compound, symmetry, case, theory, magnetic moment of Sb (in the lowest state) [μB], relaxation volume (in the lowest state) [Å³], shortest Sb-Ti distance (in the lowest state) [Å], shortest Sb-Al distance (in the lowest state) [Å]
Ti2AlC, P63/mmc, Sb migration by the interstitial mechanism, r2SCAN, 0, 14.1, 2.88, 3.14